{"compound": "CaY2Ga2", "space_group": "P4/mbm", "method": "r2SCAN meta-GGA", "reflectance at 450 nm [%]": 36, "reflectance at 550 nm [%]": 57, "reflectance at 633 nm [%]": 63, "reflectance at 650 nm [%]": 62}
{"compound": "Ca3Pd2Zn2As4", "space_group": "P-3m1", "method": "r2SCAN meta-GGA", "reflectance at 450 nm [%]": 35, "reflectance at 550 nm [%]": 35, "reflectance at 633 nm [%]": 34, "reflectance at 650 nm [%]": 32}